* CS2 (P63/mmc), at 1.5 GPa: PBEsol+D3(BJ) (remark: doubtful: it includes the strain energy of another functional's geometry) enthalpy relative to the Pnma phase 1056 meV atom⁻¹